Simulation summary

## nitrided SiO$_{2}$/4H-SiC(11$\bar{2}$0), Si atom (bonded to 1 H at 1.74 Å and 4 C at 1.89 to 1.97 Å; bonded to the added H; 3.7 Å into the 4H-SiC from the interface) at interstitial H (charge -1; 3.7 Å into the 4H-SiC from the interface) in a stack
HSE results
remark: one small model of the interface
IAO atomic charge of silicon in the electronic ground state: 1.03 e

## interstitial Co in amorphous Ta$_{2}$O$_{5}$, charge state 0, ground-state site in each structural model, averaged over models
DD-PBE0 on r2SCAN geometries results
remark: not checked against measurements; a learned potential made the glass; charge or spin leaves the guest in some cells; an electronic state is unsure
solution energy relative to an isolated Co atom: -1.80 eV

## monoclinic ZrO2 in P21/c, H on O's site, threefold O site, charge -1, no free-carrier scattering, 1e20 defects/cm³, averaged over directions
PBEsol (partly with r2SCAN force constants) + T-matrix and Boltzmann transport results
remark: the same calculation in r2SCAN missed its lab check on dopants that give free carriers; the defect's scattering is probably a little low; the change in the bonds probably reaches beyond the atoms calculated; the host's anharmonic force constants fit less well than usual; rough, as an atom is too loosely held to be harmonic; sensitive to a small gap between the defect's levels
κ$_{ph}$ at 300 K for a 20 nm phonon-boundary scattering length: 4.54 W/mK
κ$_{ph}$ at 300 K for a 100 nm phonon-boundary scattering length: 6.43 W/mK
κ$_{ph}$ at 300 K for a 1000 nm phonon-boundary scattering length: 8.36 W/mK

## boron nitride in F$\bar{4}$3m, no. 216, C–Be defect pair (C$_{B}$–Be$_{B}$), charge 0, atom: N with 1 C at 1.46 Å, 2 B at 1.56 to 1.57 Å and 1 Be at 1.68 Å, 1.5 Å from the defect
r²SCAN results
QTAIM atomic charge of N in the ground state: -1.80 e
Bader charge difference Δq of N (defective minus pristine crystal): 0.39 e

## zinc-blende InP in F-43m, As on In's site, charge +1, spin 1/2, about Td symmetry, nucleus: In with 4 P at 2.56 to 2.57 Å, 6.5 Å from the atom with the most spin, mean of 12 alike
DD-PBE0 on HSE06 geometries results
remark: the isotropic part lacks core polarization
indium-115 isotropic HFC constant: 17.1 MHz
anisotropic ¹¹⁵In hyperfine interaction constant b (A∥ = a + 2b): 1.02 MHz

## Ge(100)-(2×1) slab with one OH at the same end of every dimer in a row and one H at the opposite end, F atom (bonded to Ge of the surface; one of 2 alike) of reacted F2 (split into 2 × F (on Ge)), adsorbed at a surface density of 0.78 × 10¹⁴ per cm²
PBEsol ΔSCF on r2SCAN+rVV10 geometries results
remark: not checked against measurements; other products may be lower
F 1s BE shift (reference: F attached to F in F$_{2}$ vapor): -7.74 eV

## Ru(CO)$_{3}$ + CH$_{3}$CH$_{2}$I → Ru(C$_{2}$H$_{5}$)I(CO)$_{3}$ (gas phase, oxidative addition)
ωB97M-V//ωB97X-D3(BJ) results
remark: this method missed its lab check on transition metals' reaction enthalpies
Gibbs free energy of reaction at 100 °C and 1 bar: -168.2 kJ mol⁻¹
Gibbs free energy of reaction at 200 °C and 1 bar: -148.3 kJ mol⁻¹
Gibbs free energy of reaction at 300 °C and 1 bar: -128.6 kJ mol⁻¹
Gibbs free energy of reaction at 400 °C and 1 bar: -109.0 kJ mol⁻¹

## cyclo[C(CH$_{2}$CH$_{3}$)(SiH)CHCHCHCH]* decomposition to adsorbed ethylcyclopentadienyl and SiH* over Co/Si-terminated CoSi$_{2}$(110)
rev-vdW-DF2 results
remark: not checked against measurements
ΔE$_{rxn}$ (species adsorbed separately): -0.44 eV

## uncovered (110) face of molybdenum, N atom (in C2H6N; bonded to 2 C, and to 2 Mo of the surface) of reacted W(NtBu)2(NMe2)2 (split into C10H24N3W (on Mo) and C2H6N (on Mo)), adsorbed at a surface density of 0.65 × 10¹⁴ per cm²
r2SCAN ΔSCF on r2SCAN+rVV10 geometries results
remark: its lab check passed, but had no case like this; other products may be lower
N 1s binding energy (referenced to the Fermi level, calibrated to one measured line): 398.48 eV

## tetragonal STO in I4/mcm, no. 140, Ag-on-Ti substitution, total spin moment of 1 μB in the 0 charge state and 2 μB in the -1 charge state
HISS results
remark: one charge is never the lowest (negative U); the carrier changes its orbital on the way; depends on the cell's size; may include a distortion of the host itself; from an extrapolated curve; such barriers missed their lab check, and real ones can be far lower
classical thermal barrier for hole capture from the 1D configuration-coordinate model, starting charge state -1: 0.00 eV

## zirconium nitride in Fm$\bar{3}$m, no. 225, free-standing 0.23 nm thick (100) film, 1 monolayer
RPBE on rescaled r2SCAN geometries results
remark: functionals differ widely on its moments
highest atom-resolved magnetic moment: 0.40 μB
min. on-site moment μ$_{min}$ (negative if antiparallel to μ$_{max}$): -0.05 μB
net magnetic moment per 2-atom cell (sum of atomic moments): 0.35 μB

## La(iPrCp)3 adsorbed on α-cristobalite SiO2(101) with 4.9 single silanols per nm², coverage 0.61 per nm², intact
r2SCAN+rVV10 results
net Bader charge of the adsorbate: 0.07 e
vacuum level shift ΔE$_{vac}$ due to adsorption: -0.10 eV

## bare Cu2O(111), C atom (in CH3; bonded to 3 H, and to O of the surface) of reacted GaMe3 (split into C2H6Ga (on O) and CH3O (with O from the slab, with no bond to the surface)), coverage 0.81 per nm²
r2SCAN+rVV10 results
remark: another termination may be more stable; the surface is metastable, as it has a lower form; includes a rearrangement of the slab; other products may be lower
r(C-H): 1.09 Å
adsorbate–substrate bond distance d(C–O): 1.43 Å
perpendicular height above the outermost heavy atom of the adsorbate-free substrate: 2.1 Å

## ordered Ga$_{0.5}$Al$_{0.5}$Sb in P$\bar{4}$m2, no. 115, Co-on-Ga substitution, ordered phase of the alloy
r2SCAN+rVV10 results
unpaired electron number in the q = 0 state: 2
unpaired electron number in the q = -1 state: 3
local magnetic moment on the Co atom in charge state 0, within its PAW sphere: 1.99 μB
local magnetic moment on the Co atom in charge state -1, within its PAW sphere: 2.15 μB

## Cu(P(CH3)3)Cp adsorbed on Al/Cu-terminated η2-CuAl(001) (axes b < c < a)
rev-vdW-DF2 results
remark: this method missed its lab check on binding energies
G$_{ads}$ (harmonic), 10 Pa, 200 °C: -0.49 eV
G$_{ads}$ (harmonic), 10 Pa, 300 °C: -0.21 eV
G$_{ads}$ (harmonic), 10 Pa, 400 °C: 0.08 eV

## c-boron arsenide, H–Be defect pair (H$_{i}$–Be$_{B}$), charge 0, Cs symmetry, local vibrational mode: the 2nd highest of 5, mainly a stretch of As-H
r²SCAN results
H→D isotope shift of the defect's harmonic vibrational frequency: -318.9 cm^-1
harmonic frequency ratio r = ω(H)/ω(D) for deuterium substitution of the defect's hydrogen: 1.349

## H$_{2}$S-covered zinc-blende ZnS(110) (one molecule per topmost Zn, degree of dissociation into SH and H equal to 1/3), band of the S-H stretch of hydrogen-bonded SH2 bonded to Zn (the higher in wavenumber of 2 such; one mode per cell) at the reacting site after the step S-H* + MoO2Cl2 → S-MoO2Cl* + HCl, 1.2 nm² supercell
r2SCAN+rVV10 results
remark: not checked against measurements; the product may have lower forms
absolute IR intensity A per cell (E-field perpendicular to the surface): 10 km/mol

## beta-gallium(III) oxide in C2/m, no. 12, C-on-O substitution, charge -1, spin 1/2, on the O site with 3 Ga at a mean 1.87 Å, about Cs symmetry, nucleus: O with 3 Ga at 1.84 to 1.95 Å, 2.77 Å from the atom with the most spin
r2SCAN on HSE06 geometries results
nuclear quadrupole coupling constant of ¹⁷O: 6.40 MHz
integrated spin magnetization in the atom's Voronoi volume: 0.050 electrons

## V_W in the near-interface region of amorphous HfO$_{2}$ on a WSe$_{2}$ monolayer, 3.2 Å into the 2D WSe$_{2}$ monolayer from interface 2, 6 Se nearest neighbours
r2SCAN+rVV10 results
remark: one site in one model; the carrier is trapped on other atoms nearby; not converged with the cell's size; a broken-symmetry spin state; the same calculation in HSE06 missed its lab check
trap level E$_{t}$(-2/-3) measured from E$_{V}$ of the WSe$_{2}$ monolayer: 0.90 eV

## gaseous VH(OEt)3, name: triethoxohydridovanadium
G0W0@ωB97X-D3(BJ)//ωB97X-D3(BJ) results
remark: not checked against measurements
binding energy of occupied level 1, counted from the highest, with levels of like energy grouped: 8.0 eV
binding energy of occupied level 2, counted from the highest, with levels of like energy grouped: 10.4 eV
binding energy of occupied level 3, counted from the highest, with levels of like energy grouped: 10.5 eV
binding energy of occupied level 4, counted from the highest, with levels of like energy grouped: 10.6 eV
binding energy of occupied level 5, counted from the highest, with levels of like energy grouped: 10.6 eV
binding energy of occupied level 6, counted from the highest, with levels of like energy grouped: 10.8 eV

## amorphous InGaO_x (In/Ga = 1/1), Ga atom (bonded to 4 O; 3.91 Å from the defect) at an O vacancy holding one H (charge -1; as H on metal; the missing O was bonded to 1 In and 2 Ga; nearest metals Ga at 1.6 Å, Ga at 1.6 Å, In at 2.3 Å, In at 3.4 Å and Ga at 3.6 Å)
r²SCAN results
remark: such values missed their lab check; a learned potential made the glass; metals trap two of the electrons, and in HSE06 such forms are almost never as stable as charge +1
gallium-71 quadrupolar coupling C_Q: 9.4 MHz
quadrupole asymmetry parameter η: 0.29

## wurtzite gallium nitride, Mn–Cd defect pair (Mn$_{Ga}$–Cd$_{Ga}$), charge +1, spin 1, about Cs symmetry, nucleus: Mn with 4 N at 1.74 to 1.83 Å, part of the defect and with the most spin
PBEsol on HSE06 geometries results
remark: transition-metal guests' couplings missed their lab check; the orbital term is left out, and may be large
A$_{iso}$(⁵⁵Mn): -82.3 MHz
⁵⁵Mn anisotropic hyperfine coupling b (A∥ = a + 2b): -13.4 MHz

## amorphous mixed oxide of indium, gallium and zinc in the atomic proportions 2:3:1, O atom (bonded to 1 In and 2 Ga; 3.25 Å from the defect) at an O vacancy holding one H (charge -1; as H on metal; the missing O was bonded to 2 In and 2 Ga; nearest metals Ga at 1.8 Å, In at 2.4 Å, Ga at 2.5 Å, In at 3.1 Å and In at 3.3 Å)
LAK on r2SCAN geometries results
remark: such values missed their lab check; a learned potential made the glass; it may ionize in a larger cell; metals trap two of the electrons, and in HSE06 such forms are almost never as stable as charge +1
NQCC C_Q for ¹⁷O: 5.39 MHz

## amorphous InZnO_x (In/Zn = 2/1), In atom (bonded to 5 O; 3.66 Å from the defect) at two interstitial H from a split H2 (charge 0; as one H on metal and a hydroxyl; the metals nearest to either H are Zn at 1.6 Å, Zn at 1.7 Å, In at 2.6 Å, Zn at 2.6 Å and In at 2.6 Å)
r²SCAN results
remark: such values missed their lab check, which had only other elements; a learned potential made the glass
¹¹⁵In quadrupole coupling C_Q (eQV_zz/h): -182 MHz
quadrupole asymmetry parameter η: 0.52